Computed values

formula, symmetry, method, result
Mg2PtAl6, "P-3m1, trigonal", DFT-r2SCAN, "per-atom electron population of the occupied Pt(5d) states 9.1; platinum 5d band centre (filled states only, Fermi level at zero) -4.50 eV; per-atom electron population of the occupied Al(3p) states 2.4; aluminum 3p band centre (filled states only, Fermi level at zero) -3.95 eV"
Ca8BiSb5, "I-4, tetragonal", r²SCAN+rVV10, "per-atom electron population of the occupied Sb(5p) states 4.8; antimony 5p band centre (filled states only, Fermi level at zero) -1.34 eV"
ScNi6Ge6, "Immm, orthorhombic", DFT-r2SCAN, "per-atom electron population of the occupied Sc(3d) states 2.1; scandium 3d band centre (filled states only, Fermi level at zero) -2.71 eV; per-atom electron population of the occupied Ni(3d) states 8.9; nickel 3d band centre (filled states only, Fermi level at zero) -2.32 eV; per-atom electron population of the occupied Ge(4s) states 1.5; germanium 4s band centre (filled states only, Fermi level at zero) -9.40 eV"
La3Ag2Al, "P4/mmm, tetragonal", DFT-r2SCAN, "per-atom electron population of the occupied Al(3p) states 1.9; aluminum 3p band centre (filled states only, Fermi level at zero) -1.48 eV"
MnAu5Zn4, P4/mmm, DFT-r2SCAN, "per-atom electron population of the occupied Mn(3d) states 5.5; manganese 3d band centre (filled states only, Fermi level at zero) -3.41 eV; per-atom electron population of the occupied Au(5d) states 9.8; gold 5d band centre (filled states only, Fermi level at zero) -5.13 eV; per-atom electron population of the occupied Zn(3d) states 10; zinc 3d band centre (filled states only, Fermi level at zero) -7.90 eV"
Zr4ZnGeC2, "P-6m2, hexagonal", DFT-r2SCAN, "per-atom electron population of the occupied Zr(4d) states 3.0; zirconium 4d band centre (filled states only, Fermi level at zero) -2.46 eV; per-atom electron population of the occupied Zn(3d) states 9.9; zinc 3d band centre (filled states only, Fermi level at zero) -6.78 eV; per-atom electron population of the occupied Ge(4s) states 1.5; germanium 4s band centre (filled states only, Fermi level at zero) -8.53 eV"
Sr2GeS4, Pnma, r²SCAN+rVV10, per-atom electron population of the occupied Ge(4s) states 1.2; Ge 4s-band center vs. VBM (occupied states) -9.45 eV; per-atom electron population of the occupied Ge(4p) states 2.2; per-atom electron population of the occupied S(3p) states 5.0; S 3p-band center vs. VBM (occupied states) -1.34 eV
CePN3, "Cmcm, orthorhombic", DFT-r2SCAN, per-atom electron population of the occupied Ce(5d) states 1.6; Ce 5d-band center vs. VBM (occupied states) -2.83 eV; per-atom electron population of the occupied Ce(4f) states 0.9; Ce 4f-band center vs. VBM (occupied states) -1.05 eV; per-atom electron population of the occupied P(3p) states 1.2; P 3p-band center vs. VBM (occupied states) -5.66 eV
MnPtZn2, "I4/mmm, tetragonal", DFT-r2SCAN, "per-atom electron population of the occupied Mn(3d) states 5.6; manganese 3d band centre (filled states only, Fermi level at zero) -3.21 eV; per-atom electron population of the occupied Pt(5d) states 9.3; platinum 5d band centre (filled states only, Fermi level at zero) -3.70 eV; per-atom electron population of the occupied Zn(3d) states 10; zinc 3d band centre (filled states only, Fermi level at zero) -7.61 eV"
Ni4PdPt3, "P4mm, tetragonal", DFT-r2SCAN, "per-atom electron population of the occupied Ni(3d) states 8.7; nickel 3d band centre (filled states only, Fermi level at zero) -2.08 eV; per-atom electron population of the occupied Pd(4d) states 9.3; palladium 4d band centre (filled states only, Fermi level at zero) -2.95 eV; per-atom electron population of the occupied Pt(5d) states 9.0; platinum 5d band centre (filled states only, Fermi level at zero) -3.60 eV"
Ni2IrSb6, "P-31m, trigonal", DFT-r2SCAN, "per-atom electron population of the occupied Sb(5p) states 3.3; antimony 5p band centre (filled states only, Fermi level at zero) -3.22 eV"
Y6IrBr10, "P-1, triclinic", r²SCAN+rVV10, per-atom electron population of the occupied Y(4d) states 1.8; Y 4d-band center vs. VBM (occupied states) -3.32 eV; per-atom electron population of the occupied Ir(5d) states 7.8; Ir 5d-band center vs. VBM (occupied states) -3.09 eV; per-atom electron population of the occupied Br(4p) states 5.4; Br 4p-band center vs. VBM (occupied states) -5.18 eV
CaCu9Sn4, "I4/mcm, tetragonal", DFT-r2SCAN, "per-atom electron population of the occupied Cu(3d) states 9.8; copper 3d band centre (filled states only, Fermi level at zero) -3.35 eV; per-atom electron population of the occupied Sn(5s) states 1.5; tin 5s band centre (filled states only, Fermi level at zero) -8.04 eV; per-atom electron population of the occupied Sn(5p) states 3.4; tin 5p band centre (filled states only, Fermi level at zero) -3.66 eV"
K3SbS3, "P213, cubic", r²SCAN+rVV10, per-atom electron population of the occupied K(3p) states 6.0; K 3p-band center vs. VBM (occupied states) -12.94 eV; per-atom electron population of the occupied Sb(5s) states 1.7; Sb 5s-band center vs. VBM (occupied states) -8.14 eV; per-atom electron population of the occupied Sb(5p) states 2.7; per-atom electron population of the occupied S(3p) states 5.0
V2CuAl, "P4/mmm, tetragonal", DFT-r2SCAN, "per-atom electron population of the occupied V(3d) states 4.0; vanadium 3d band centre (filled states only, Fermi level at zero) -1.51 eV; per-atom electron population of the occupied Cu(3d) states 9.7; copper 3d band centre (filled states only, Fermi level at zero) -3.46 eV; per-atom electron population of the occupied Al(3p) states 2.6; aluminum 3p band centre (filled states only, Fermi level at zero) -3.12 eV"
CsTlGeOS2, C2/m, r²SCAN+rVV10, per-atom electron population of the occupied S(3p) states 4.7; S 3p-band center vs. VBM (occupied states) -1.70 eV